{"formula": "In2GaP2As", "sg": "#8", "xc": "GGA-PBEsol", "electron effective mass [m_e]": 0.04}
{"formula": "InGaSTe2", "sg": "Cc", "xc": "DFT-LDA", "remark": "doubtful: it includes the strain energy of another functional's geometry", "formation energy [eV/atom]": -0.36}
{"formula": "TaZrCrRu", "sg": "P4mm", "xc": "r²SCAN", "magnetic moment [μB/atom]": 0.20}
{"formula": "LaIrGa3", "sg": "#107", "case": "on the lattice of LaNiGa3", "xc": "HSE", "lowest optical phonon at the zone centre (negative if imaginary) [cm⁻¹]": 68.07}
{"formula": "CsRbH2", "sg": "#160", "xc": "AFQMC", "cohesive energy [eV/atom]": 1.796}
{"formula": "La2PtSi3", "sg": "#25", "xc": "PET-OMat-S (machine-learned potential)", "highest zone-centre vibration of the computed cell [cm⁻¹]": 398.4}
{"formula": "TaPd2Al", "sg": "#123", "xc": "HSE", "elastic Debye temperature [K]": 346.1}
{"formula": "alpha-cristobalite GeO2", "sg": "#92", "case": "+3% biaxial strain in the (110) plane, other dimensions held", "xc": "r²SCAN", "remark": "without LO-TO splitting", "highest zone-center phonon [cm-1]": 957, "expt.": "unstrained GeO2 (rutile, P42/mnm): highest zone-centre phonon = 870 cm⁻¹ (B2g Raman)"}